DFT results

crystal & case & method & minimum nitrogen–tin separation r$_{min}$ [Å] & k$_{stretch}$(N–Sn) for the nearest Sn [eV/Å²] & d(N–Sn) for the 2nd–3rd nearest Sn atoms [Å] & radial force constant k$_{r}$ between N and each of the 2nd to 3rd closest neighbouring Sn atoms [eV/Å²] & minimum nitrogen–oxygen separation r$_{min}$ [Å] & k$_{stretch}$(N–O) for the nearest O [eV/Å²] \\
\hline
cassiterite (SnO$_{2}$) & N$_\text{O}$, electrically neutral, paramagnetic with 1 unpaired e⁻ & PBEsol & 2.09 & 9.9 & 2.11 & 9.1 & 2.67 & 4.1 \\